{"compound": "monoclinic HfO2", "system": "In_Hf-H_i associate, overall spin moment 1 μB when the defect charge is -1, 0 μB when it is -2, metastable arrangement when it is -2", "method": "HISS", "remark": "one charge is never the lowest (negative U); a lower electronic state was found; the pair isn't bound at some charges; the host also self-traps holes; such values missed their lab check", "free-to-bound emission linewidth at 0 K (hole capture in charge state -2) [eV]": 0.50}
{"compound": "rutile GeO2", "space_group": "P42/mnm", "system": "Os on Ge's site, net spin 2 μB at charge 0 and 1 μB at charge -1", "method": "DD-r2SCAN", "remark": "such values missed their lab check", "free-to-bound emission linewidth at 0 K (hole capture in charge state -1) [eV]": 0.60}
{"compound": "alpha-Al2O3", "system": "Mn_Al, spin state with total moment 4 μB for defect charge 0 and 5 μB for defect charge -1", "method": "DFT-HSE06", "remark": "such values missed their lab check", "PL band width W(0 K) for electron capture by the 0 state [eV]": 0.80}
{"compound": "m-ZrO2", "system": "Mn_Zr, spin state with total moment 3 μB for defect charge 0 and 4 μB for defect charge -1", "method": "HISS", "remark": "the host also self-traps holes; such values missed their lab check", "free-to-bound emission linewidth at 0 K (hole capture in charge state -1) [eV]": 0.56}